Calculated properties

- Rh [No. 225], Rh-site Sc at the (111) ISF: PBEsol on r²SCAN geometries (remark: not checked against measurements) segregation energy at the site closest to the fault plane (negative = bound) -0.212 eV
- amorphous phase of InGaZnO$_4$ (270 K/ps quench), In atom (bonded to 6 O; 3.80 Å from the defect) at interstitial H (charge +1; as a hydroxyl; nearest metals Ga at 2.3 Å, Ga at 2.5 Å, In at 3.2 Å, Ga at 3.4 Å and In at 3.5 Å): r2SCAN meta-GGA (remark: such values missed their lab check, which had only other elements; a learned potential made the glass; includes a lasting rearrangement of the glass) C_Q (e²qQ/h) of ¹¹⁵In -140 MHz, electric field gradient asymmetry parameter 0.44
- C$_2$H$_5$* → C$_2$H$_4$* + H* on the Si-terminated Mo$_3$Si(110) surface: r²SCAN+rVV10//rev-vdW-DF2 (remark: the same calculation in rev-vdW-DF2 missed its lab check) barrier height from the adsorbed reactant to the transition state 1.23 eV
- bare Ru(0001) slab, reaction [C5H6O2]H* + MoO2Cl2 → [C5H6O2]MoOCl2(OH)* at a full inhibitor layer of acetylacetone (enol) (bound by Hacac → C5H7O2* + ½ H2; 2.5 per nm²), 1.57 nm² cell, gas at 10 Pa: transition-state theory on optB88-vdW//r²SCAN+rVV10 (remark: not checked against measurements; the product can fall back, so it assumes a further step that takes 1 s; with estimated vibrations) log10 of the net rate per site in s⁻¹ at 250 °C, ignoring competing reactions 4.2, log10 of the net rate per site in s⁻¹ at 400 °C, ignoring competing reactions 1.6, log10 of the net rate per site in s⁻¹ at 550 °C, ignoring competing reactions -1.1
- silicon (100)-(2×1) with a single hydrogen on each dimer atom, etch step (*Si)2(*SiH)SiCl + Cl(g) → Si-Cl-Si, with the radical bridging the two atoms whose bond has parted (Cl• breaking the Si-Si dimer bond), 1.18 nm² cell: r²SCAN+rVV10 (remark: not checked against measurements; the product isn't quite the equation's; without the halogen atom's spin-orbit coupling) ΔE$_{rxn}$ (separated reactants → product, most favourable site found) -1.90 eV
- the second intermediate in the aqueous cleavage of the Si-O bond of SiF3-OSi(OH)3 (a cluster model of SiO2) by HF2⁻ with NH4⁺, 3 further explicit waters, etchant at 1 mol/L, its parts already together, associative path; at this point: adduct: ωB97M-V/SMD//B3LYP-D4 Wiberg bond index of the Si–O bond to the leaving group 0.54, charge of the central Si in Knizia's intrinsic atomic orbital scheme 1.98 e, intrinsic atomic orbital (IAO) charge of the departing oxygen -1.04 e
- β-Ga2O3 (C2/m) with Br on 2.78% of the O sites (1.6×10²¹ cm⁻³), periodic array of neutral dopants, site beside 3 Ga (1 of them tetrahedral), at the undoped r2SCAN lattice: r2SCAN meta-GGA (remark: the same calculation in HSE06 missed its lab check; forms that distort the whole host were lower) spin-orbit correction to the optical effective mass m*$_{opt}$ in a rigid-band model of the pristine host at equal electron density 0.0 %
- unmodified copper (100), ordered monolayer of the thiol C12H23F3S (R-SH → RS* + ½ H2, R = 12,12,12-trifluorododecyl), 3.16 molecules per nm², 1 per cell: r²SCAN+rVV10 on rev-vdW-DF2 geometries (remark: not checked against measurements) substrate work function before coating 4.66 eV